DFT results

tetragonal Ga1 Hf1 O6 Sb1 (P42nm) by r2SCAN meta-GGA → average LO phonon energy 75 meV
rhombohedral Ca1 N2 Zr1 (R-3m) by r2SCAN meta-GGA → average LO phonon energy 71 meV
B1 TlCl by r²SCAN+rVV10 and r²SCAN → average LO phonon energy 21 meV
tetragonal Ba5 Bi3 F1 (I4/mcm) by r²SCAN+rVV10 and r²SCAN → average LO phonon energy 13 meV
LaZn3As3 (Pnma) by r2SCAN meta-GGA → average LO phonon energy 22 meV
rhombohedral Bi1 Ca2 La1 O6 (R-3) by r2SCAN meta-GGA → average LO phonon energy 60 meV
orthorhombic Al1 Ba3 Br1 S4 (Pnma) by r²SCAN+rVV10 and r²SCAN → average LO phonon energy 26 meV
monoclinic Nd1 S6 Y3 (P21/m) by r2SCAN meta-GGA → average LO phonon energy 39 meV